First-principles data

formula  space group  method  energy separation between the spin-up and spin-down valence band maxima [eV]  E_CBM(opposite spin) − E_CBM [eV]
V2(PO4)(P2O7)  P-1, No. 2  r2SCAN+U  1.82  1.01
Rb3CeSc2Te6  C2/m, No. 12  r2SCAN+rVV10  0.61  0.04
Na2CuFeF7  C2/c, No. 15  r2SCAN+U  0.47  0.21
CsMgTiI6  C2  r2SCAN+U+rVV10  0.38  0.70
manganese(III) fluoride  Pbam, No. 55  r2SCAN+U  2.34  3.17
spinel cadmium chromium sulfide  -  DFT-r2SCAN  0.12  0.26
CsCdPuCl6  Imma, No. 74  r2SCAN+U  1.45  1.06
RaLa3Ni2O8  Amm2, No. 38  r2SCAN+U  0.42  1.67
NaSr2UF8  I4/mmm  r2SCAN+U  5.72  0.11
U2ClF6  C2/m, No. 12  r2SCAN+U  3.17  2.19
Cs2RbFe(CN)6  P21/c, No. 14  DFT-r2SCAN  0.60  3.21
CaNiTi2O6  C2/c, No. 15  r2SCAN+U  0.41  0.02